transition-state theory on rev-vdW-DF2//r2SCAN+rVV10 predicts that the reaction [C4H9O3P]H* + RuCp2 → [C4H9O3P]Ru(C5H5)* + CpH (RuCp2 = bis(cyclopentadienyl)ruthenium) at a full inhibitor layer of butylphosphonic acid (bound by BuPO3H2 + OH* → PC4H10O3* + H2O; 3.4 per nm²), less one molecule per cell, on non-crystalline SiO₂ with 4.1 surface OH groups per square nanometer (lateral cell area 1.45 nm², under 10 Pa of gas) (remark: not checked against measurements; one patch of a glass that a learned potential made; the slab has a lower form; with estimated vibrations) has an activation energy for reaction out of the adsorbed state from the Arrhenius equation at 250 °C of 2.10 eV, a log10 of the first-order rate constant for reaction of the adsorbed species, in s⁻¹, at 250 °C of -8.6, a log k_b (base 10, backward reaction, s⁻¹) at 250 °C of 1.4, an Arrhenius-form activation energy for release of the gaseous product from the surface at 250 °C of 1.53 eV, a decadic logarithm of the rate constant for release of the gaseous product from the surface in s⁻¹ at 250 °C of 3.2 and a log10 of the probability of reaction per gas-surface collision at 250 °C of -17.7.
transition-state theory on r2SCAN+rVV10 gives the reaction Hf(OtBu)4 → C16H35HfO4* + H* (by C-H scission; Hf(OtBu)4 = tetrakis(tert-butoxo)hafnium) at a full inhibitor layer of butanal (bound by butanal → C4H7O* + ½ H2; 4.0 per nm²), less one molecule per cell, on clean W(110) surface (lateral cell area 1.48 nm², under 10 Pa of gas) (remark: not checked against measurements; with estimated vibrations) an activation energy for reaction out of the adsorbed state from the Arrhenius equation at 250 °C of 0.71 eV, a log10 of the first-order pre-exponential factor for reaction of the adsorbed species in s⁻¹ at 250 °C of 9.7, a log10 of the first-order rate constant for reaction of the adsorbed species, in s⁻¹, at 250 °C of 2.9, a log k_b (base 10, backward reaction, s⁻¹) at 250 °C of 4.6 and a log10 of the probability of reaction per gas-surface collision at 250 °C of -8.0.
transition-state theory on rev-vdW-DF2//r2SCAN+rVV10 predicts that the reaction O-[C3H9Si]* + MoO2Cl2 → O-MoOCl2(O[C3H9Si])* at a full inhibitor layer of (dimethylamino)trimethylsilane (bound by SiMe3(NMe2) + H* → SiC3H9* + C2H7N; 3.4 per nm²) on non-crystalline TiO₂ with 4.1 surface OH groups per square nanometer (lateral cell area 1.46 nm², under 10 Pa of gas) (remark: not checked against measurements; one patch of a glass that a learned potential made; with estimated vibrations) has an activation energy for reaction out of the adsorbed state from the Arrhenius equation at 400 °C of 1.30 eV, a log10 of the first-order rate constant for reaction of the adsorbed species, in s⁻¹, at 400 °C of 2.0, a log k_b (base 10, backward reaction, s⁻¹) at 400 °C of 3.0 and a log10(r_fwd / s⁻¹) per site at 400 °C, reverse reaction neglected of -8.3.
transition-state theory on r2SCAN+rVV10 predicts that the reaction C2H3O2* + H2 → AcOH + H* at a full inhibitor layer of acetic acid (bound by AcOH → C2H3O2* + ½ H2; 6.7 per nm²) on clean Cu(111) surface (lateral cell area 1.48 nm², under 10 Pa of gas) (remark: this method missed its lab check on layers' densities and losses; a higher saddle may lie on the way; other bonds change too) has an activation energy for reaction out of the adsorbed state from the Arrhenius equation at 250 °C of 0.68 eV, a log10 of the first-order pre-exponential factor for reaction of the adsorbed species in s⁻¹ at 250 °C of 11.6, a log10 of the first-order rate constant for reaction of the adsorbed species, in s⁻¹, at 250 °C of 5.1, a log k_b (base 10, backward reaction, s⁻¹) at 250 °C of 8.3 and a log10 of the probability of reaction per gas-surface collision at 250 °C of -9.6.
transition-state theory on optB88-vdW//r2SCAN+rVV10 gives the reaction HfCl4 → HfCl3* + Cl* on clean Ru(0001) surface (lateral cell area 1.01 nm², under 10 Pa of gas) (remark: r2SCAN+rVV10 missed its lab check on sticking probabilities; the saddle may be that of another motion) an activation energy for reaction out of the adsorbed state from the Arrhenius equation at 250 °C of 0.13 eV, a log10 of the first-order rate constant for reaction of the adsorbed species, in s⁻¹, at 250 °C of 11.4, a log k_b (base 10, backward reaction, s⁻¹) at 250 °C of 11.8 and a log10(r_fwd / s⁻¹) per site at 250 °C, reverse reaction neglected of 4.1.
transition-state theory on r2SCAN+rVV10 predicts that the reaction Ru(EtCp)2 → Ru(EtCp)* + EtCp* (Ru(EtCp)2 = bis(ethylcyclopentadienyl)ruthenium) on bare amorphous Al2O3 (1.11 nm² cell, gas at 10 Pa) (remark: this method missed its lab check on sticking probabilities; includes a rearrangement of the surface; one patch of a glass that a learned potential made; the saddle covers only part of the step) has an activation energy for reaction out of the adsorbed state from the Arrhenius equation at 250 °C of 2.21 eV, a log10 of the first-order pre-exponential factor for reaction of the adsorbed species in s⁻¹ at 250 °C of 13.8, a log10 of the first-order rate constant for reaction of the adsorbed species, in s⁻¹, at 250 °C of -7.4 and a log10(r_fwd / s⁻¹) per site at 250 °C, reverse reaction neglected of -7.6.
transition-state theory on r2SCAN+rVV10 predicts that the reaction N-H* + MoO2Cl2 → N-MoO2Cl* + HCl at a full inhibitor layer of 1,2,4-triazole (bound by triazole + NH2* → C2H2N3* + NH3; 3.4 per nm²), less one molecule per cell, on amorphous Si₃N₄ with surface densities of 4.3 NH₂ and 4.3 NH per nm² (lateral cell area 1.16 nm², under 10 Pa of gas) (remark: not checked against measurements; its edge-sharing tetrahedra may be unusually reactive; one patch of a glass that a learned potential made; the slab has a lower form; with estimated vibrations) has an activation energy for reaction out of the adsorbed state from the Arrhenius equation at 400 °C of 1.71 eV, a log10 of the first-order pre-exponential factor for reaction of the adsorbed species in s⁻¹ at 400 °C of 13.2, a log10 of the first-order rate constant for reaction of the adsorbed species, in s⁻¹, at 400 °C of 0.4, a log k_b (base 10, backward reaction, s⁻¹) at 400 °C of 12.3 and a log10 of the probability of reaction per gas-surface collision at 400 °C of -6.8.
transition-state theory on optB88-vdW//r2SCAN+rVV10 gives the reaction O-H* + HfI4 → O-HfI3* + HI at a full inhibitor layer of (dimethylamino)trimethylsilane (bound by SiMe3(NMe2) + H* → SiC3H9* + C2H7N; 2.5 per nm²), less one molecule per cell, on non-crystalline HfO₂ with 6.7 surface OH groups per square nanometer (lateral cell area 1.19 nm², under 10 Pa of gas) (remark: not checked against measurements; a higher saddle may lie on the way; a lower path may exist; from a constrained structure, not a true saddle; one patch of a glass that a learned potential made; the rate leaves out the wait in a deeper state, so may be far too fast; the top may be a constrained point on the way into the layer; with estimated vibrations) an activation energy for reaction out of the adsorbed state from the Arrhenius equation at 250 °C of 0.67 eV, a log10 of the first-order rate constant for reaction of the adsorbed species, in s⁻¹, at 250 °C of 7.0, a log k_b (base 10, backward reaction, s⁻¹) at 250 °C of -1.2 and a log10 of the probability of reaction per gas-surface collision at 250 °C of -0.8.